Crystal  Space group  Method  Electronic density of states N(EF) with SO coupling [per eV per atom]  SOC-corrected cohesive energy [eV per atom]
WFe3Pt12  P4/mmm  DFT (r2SCAN)  0.62  5.46